When tetragonal MgSn3O4 [P4mm] (external pressure of 2 GPa) is calculated with HSE06, the calculated smallest direct gap is 2.404 eV.
When rhombohedral BaSrZr2O6 [R3m] (external pressure of 5 GPa) is calculated with HISS+SOC, the calculated smallest direct gap is 5.735 eV.